Simulation summary

At the r²SCAN level, an O atom (bonded to 4 Ga; 2.64 Å from the defect) at interstitial H (charge -1; as H on metal; nearest metals Ga at 1.6 Å, Ga at 2.1 Å, In at 2.9 Å, Ga at 3.0 Å and Ga at 3.0 Å) in amorphous ternary oxide containing indium and gallium in a mole ratio of 1 to 5 (remark: not checked against measurements; a learned potential made the glass; usually not the lowest form at this charge; without the cell's charged background, about 0.2 eV higher per unit of positive charge; with the core hole its sign may differ) shows an O 1s binding energy shift in the initial-state approximation, relative to the O mean in the pristine film of 0.32 eV and an initial-state O 1s core-level shift (CLS) from the same atom's binding energy in the pristine structure of -0.03 eV.
At the r²SCAN level, an O atom (bonded to 1 In, 1 Ga and 2 Zn; 3.02 Å from the defect) at interstitial H (charge +1; as a hydroxyl; nearest metals In at 2.6 Å, Zn at 2.7 Å, In at 2.8 Å, Zn at 2.9 Å and In at 3.0 Å) in amorphous mixed oxide of indium, gallium and zinc in the atomic proportions 1:2:1 (remark: not checked against measurements; a learned potential made the glass; without the cell's charged background, about 0.2 eV higher per unit of positive charge; with the core hole its sign may differ) shows an O 1s binding energy shift in the initial-state approximation, relative to the O mean in the pristine film of 0.24 eV and an initial-state O 1s core-level shift (CLS) from the same atom's binding energy in the pristine structure of 0.06 eV.
According to r²SCAN, an O atom (bonded to 4 Zn; 2.67 Å from the defect) at an O vacancy holding two H (charge +2; as one H on metal and a hydroxyl; the missing O was bonded to 4 Zn; nearest metals Zn at 1.9 Å, Zn at 2.0 Å, Zn at 2.2 Å, Zn at 2.4 Å and Zn at 2.7 Å) in amorphous ternary oxide containing indium and zinc in a mole ratio of 1 to 5 (remark: not checked against measurements; a learned potential made the glass; without the cell's charged background, about 0.2 eV higher per unit of positive charge; with the core hole its sign may differ) has an O 1s binding energy shift in the initial-state approximation, relative to the O mean in the pristine film of -0.01 eV and an initial-state O 1s core-level shift (CLS) from the same atom's binding energy in the pristine structure of 0.17 eV.
According to r²SCAN, an O atom (neighbours Ga at 1.83 Å (which has 4 O), Ga at 1.91 Å (4 O), Zn at 2.00 Å (5 O); 2.59 Å from the defect) at an O vacancy (charge 0; the missing O was bonded to 3 Ga; nearest metals Ga at 1.5 Å, Ga at 1.8 Å, Ga at 2.4 Å, Zn at 3.2 Å and Ga at 3.5 Å) in amorphous ternary oxide containing gallium and zinc in a mole ratio of 5 to 1 (remark: not checked against measurements; a learned potential made the glass; with the core hole its sign may differ) has an O 1s binding energy shift in the initial-state approximation, relative to the O mean in the pristine film of 0.37 eV and an initial-state O 1s core-level shift (CLS) from the same atom's binding energy in the pristine structure of 0.68 eV.
According to r²SCAN, an O atom (bonded to 2 Ga and 1 Zn; to 2 Ga and 2 Zn without the defect; 2.57 Å from the defect) at an O vacancy (charge 0; the missing O was bonded to 1 In, 1 Ga and 2 Zn; nearest metals Zn at 1.6 Å, Zn at 1.6 Å, In at 2.0 Å, Ga at 2.3 Å and Zn at 3.3 Å) in amorphous In-Ga-Zn oxide (In:Ga:Zn = 2:1:3) (remark: not checked against measurements; a learned potential made the glass; with the core hole its sign may differ) has an O 1s binding energy shift in the initial-state approximation, relative to the O mean in the pristine film of 0.56 eV and an initial-state O 1s core-level shift (CLS) from the same atom's binding energy in the pristine structure of 0.32 eV.
According to r²SCAN, an O atom (bonded to 3 In and 1 Zn; 2.70 Å from the defect) at an O vacancy with one H 2.3 Å away (charge -1; as H on metal; the missing O was bonded to 3 In and 1 Ga; the metals nearest to the vacant site are Ga at 1.8 Å, In at 2.1 Å, In at 2.3 Å, In at 2.7 Å and Zn at 3.0 Å) in amorphous mixed oxide of indium, gallium and zinc in the atomic proportions 3:1:2 (remark: not checked against measurements; a learned potential made the glass; the structure isn't a minimum in HSE06; it may ionize in a larger cell; metals trap two of the electrons, and in HSE06 such forms are almost never as stable as charge +1; without the cell's charged background, about 0.2 eV higher per unit of positive charge; with the core hole its sign may differ) has an O 1s binding energy shift in the initial-state approximation, relative to the O mean in the pristine film of -0.15 eV and an initial-state O 1s core-level shift (CLS) from the same atom's binding energy in the pristine structure of -0.12 eV.
According to r²SCAN, an O atom (neighbours Ga at 1.83 Å (which has 4 O), Ga at 1.90 Å (3 O), Zn at 2.09 Å (4 O); 2.79 Å from the defect) at interstitial H (charge -1; as H on metal; nearest metals Ga at 1.6 Å, Ga at 2.7 Å, Zn at 3.0 Å, Zn at 3.0 Å and Ga at 3.1 Å) in amorphous ternary oxide containing gallium and zinc in a mole ratio of 2 to 1 (remark: not checked against measurements; a learned potential made the glass; usually not the lowest form at this charge; without the cell's charged background, about 0.2 eV higher per unit of positive charge; with the core hole its sign may differ) has an O 1s binding energy shift in the initial-state approximation, relative to the O mean in the pristine film of 0.04 eV and an initial-state O 1s core-level shift (CLS) from the same atom's binding energy in the pristine structure of 0.69 eV.
According to r²SCAN, an O atom (bonded to 1 In and 3 Zn; 2.90 Å from the defect) at an O vacancy holding one H (charge -1; as H on metal; the missing O was bonded to 1 In and 3 Zn; nearest metals In at 1.7 Å, Zn at 1.9 Å, Zn at 2.0 Å, Zn at 2.2 Å and Zn at 3.1 Å) in amorphous ternary oxide containing indium and zinc in a mole ratio of 1 to 3 (remark: not checked against measurements; a learned potential made the glass; it may ionize in a larger cell; metals trap two of the electrons, and in HSE06 such forms are almost never as stable as charge +1; without the cell's charged background, about 0.2 eV higher per unit of positive charge; with the core hole its sign may differ) has an O 1s binding energy shift in the initial-state approximation, relative to the O mean in the pristine film of -0.58 eV and an initial-state O 1s core-level shift (CLS) from the same atom's binding energy in the pristine structure of -0.17 eV.
According to r²SCAN, an O atom (bonded to 1 Ga and 3 Zn; 3.32 Å from the defect) at interstitial H (charge +1; as a hydroxyl; nearest metals Ga at 2.4 Å, Zn at 2.4 Å, Zn at 2.5 Å, Ga at 2.6 Å and Zn at 2.7 Å) in amorphous Ga-Zn oxide (Ga:Zn = 1:5) (remark: not checked against measurements; a learned potential made the glass; without the cell's charged background, about 0.2 eV higher per unit of positive charge; with the core hole its sign may differ) has an O 1s binding energy shift in the initial-state approximation, relative to the O mean in the pristine film of 0.28 eV and an initial-state O 1s core-level shift (CLS) from the same atom's binding energy in the pristine structure of -0.06 eV.
At the r²SCAN level, an O atom (neighbours Ga at 1.86 Å (which has 4 O), Ga at 2.06 Å (6 O), In at 2.20 Å (5 O), In at 2.23 Å (5 O)) in amorphous In-Ga-Zn oxide (In:Ga:Zn = 2:3:1) (defect-free, quenched sample 4) (remark: not checked against measurements; a learned potential made the glass) shows an O 1s binding energy shift in the initial-state approximation, relative to the O mean in the pristine film of 0.68 eV.
According to r²SCAN, an O atom (bonded to 2 In and 1 Zn; 3.45 Å from the defect) at an O vacancy (charge 0; the missing O was bonded to 2 In and 2 Zn; nearest metals Zn at 1.6 Å, Zn at 1.8 Å, In at 1.8 Å, In at 2.5 Å and Zn at 3.7 Å) in amorphous mixed oxide of indium, gallium and zinc in the atomic proportions 3:1:1 (remark: not checked against measurements; a learned potential made the glass; with the core hole its sign may differ) has an O 1s binding energy shift in the initial-state approximation, relative to the O mean in the pristine film of -0.17 eV and an initial-state O 1s core-level shift (CLS) from the same atom's binding energy in the pristine structure of -0.05 eV.
According to r²SCAN, an O atom (of a hydroxyl; neighbours In at 2.20 Å (which has 5 O), In at 2.24 Å (6 O), In at 2.27 Å (6 O); H at 1.017 Å; 1.02 Å from the defect) at an O vacancy holding two H (charge +2; as one H on metal and a hydroxyl; the missing O was bonded to 4 In; nearest metals In at 2.2 Å, In at 2.2 Å, In at 2.2 Å, In at 2.7 Å and In at 3.8 Å) in amorphous ternary oxide containing indium and gallium in a mole ratio of 3 to 1 (remark: not checked against measurements; a learned potential made the glass; without the cell's charged background, about 0.2 eV higher per unit of positive charge; with the core hole its sign may differ) has an O 1s binding energy shift in the initial-state approximation, relative to the O mean in the pristine film of 0.70 eV and an initial-state O 1s core-level shift (CLS) from the same atom's binding energy in the pristine structure of 0.80 eV.